Calculated properties

Ag3 Bi2 P1 S6 [P-3m1, no. 164] / PBE / mass per unit volume 6.380 g/cm³ / average nearest-neighbor distance 2.733 Å / lattice parameter along the a axis 3.903 Å / lattice constant c 19.03 Å / mean bond length between the P site and its 6 nearest neighbours 2.598 Å
MoReSe4 [P-6m2] / PBE+D3(BJ) / mass per unit volume 8.499 g/cm³ / average nearest-neighbor distance 2.527 Å / lattice parameter along the a axis 3.271 Å / lattice constant c 12.61 Å / mean bond length between the Se site and its 3 nearest neighbours 2.527 Å